Li4MgZnSiGeO8 [Pm], at 1.5 GPa by PET-OMat-S (machine-learned potential) → atomic volume 10.6 Å³/atom
hawleyite (CdS), -1.5% biaxial strain in the (001) plane by GGA-PBE → lowest zone-centre optic mode frequency (negative when imaginary) 219.2 cm⁻¹
Ba2ZrNbO6 [Fm-3m] by GGA-PBE → lowest zone-centre optic mode frequency (negative when imaginary) 101.6 cm⁻¹
HfPt3Se8, sheet, +0.8% biaxial strain in its plane by optB86b-vdW → computed E_g^dir 0.869 eV
PdNi3Ge4 [Pm], -1.6% biaxial strain in the (010) plane by GGA-PBEsol → first-shell Ni bond distance (max.) 2.811 Å, lattice strain perpendicular to the (010) planes 2.190 %
CuBiO2 [P4mm] by GGA-PBE → atomic volume 14.6 Å³/atom
GaSbSe2Te, two-dimensional (2D) nanosheet by HSE06@PBE (remark: doubtful) → electron affinity 5.04 eV
TlCuO [Cmcm], on the lattice of CsCuO by GGA-PBE → computed E_g^dir 0.984 eV